Calculated properties

compound	symmetry	system	functional	result
TiMoSe2Te2	P3m1, trigonal	point defect Br_Se (next to 3 Ti), 1/8 substitution	r2SCAN+D3(BJ)	lattice constant a 3.502 Å; lattice constant c 13.47 Å; mean distance from the doped site to its 3 nearest neighbours 2.651 Å; change in volume per atom 0.328 %
Zn2BeS3	P3m1, trigonal	-	PBEsol	volume 18 Å³ per atom
B20 AlPt	-	-	PBEsol	volume 14 Å³ per atom
Ag4BrCl3	Pm-3m	-	PBE	highest zone-centre vibration of the computed cell 151.4 cm⁻¹; energy of mixing from AgBr and AgCl in the Fm-3m structure 3.434 meV/atom